Simulation summary

cubic perovskite BaSiO3 (space group Pm-3m)
functional: HSE06
ΔHf: -2.56 eV/atom
experiment: BaSiO3 (P212121): formation enthalpy -388.7 kcal/mol (298 K)

Al₄AsBi₃ (space group No. 25)
functional: N12
cell volume per atom: 29.2 Å³ per atom